- GeSSe [Cc, #9]: a fit to the RPA's screening (on r2SCAN's bands) inverse range of the screening 1.18 Å⁻¹
- HMo₂NaP₄ [P2₁/m, #11]: r2SCAN+rVV10 (remark: without LO-TO splitting) highest zone-center phonon frequency 2079 cm-1
- Pt2NiGe [I4/mcm]: r2SCAN meta-GGA width of the hyperbolic range of photon energy 0.00 eV, chroma C* 6, lightness L* 85, redness a* -3, yellowness b* 5, least plasma energy over polarisations 1.50 eV
- Be₂CuGaS₄ [I4̄2m, #121]: HSE06 hybrid DFT calculated band gap 3.41 eV
- PtSe₄Zr [P2/c, #13]: r2SCAN+rVV10 (remark: without LO-TO splitting) highest zone-center phonon frequency 255 cm-1
- GaNiSb [F4̄3m, #216]: r2SCAN meta-GGA phonon-limited resistivity at 300 K along the best direction in r2SCAN 11.34 μΩ cm, ratio of the highest to the lowest resistivity by direction in r2SCAN 1, phonon-limited resistivity at 77 K by Ziman's formula 2.02 μΩ cm, rise of the phonon-limited resistivity with temperature at 300 K in r2SCAN 0.35 % per K, Drude lifetime of the electrons at 300 K in r2SCAN 12.5 fs, plasma energy in r2SCAN 5.89 eV
- As₂CaGa₂ [R3̄m, #166]: HSE06 hybrid DFT net magnetic moment 0.00 μB/atom
- Ba₃CuSb₃Zn [P6̄, #174]: r2SCAN meta-GGA formation energy -0.96 eV/atom
- Au₄Ba [Cmcm, #63]: r2SCAN meta-GGA volume 24.4 Å³/atom
- Ge₂NiY [Cmcm, #63]: PET-OMAD, Reuss's bound at 300 K (on a structure that the potential relaxed and DFT didn't) Reuss bulk modulus at 300 K by a learned potential 96 GPa
- CaZn [Cmcm, #63]: phonons alone in r2SCAN, at 300 K mean free path of electrons at 300 K in r2SCAN 7.1 nm
- CaCu2Zn3 [P6/mmm]: r2SCAN meta-GGA density 6.25 g/cm³, energy above competing phases -11 meV/atom, cohesive energy 2.62 eV/atom, states at Fermi level 0.39 per eV per atom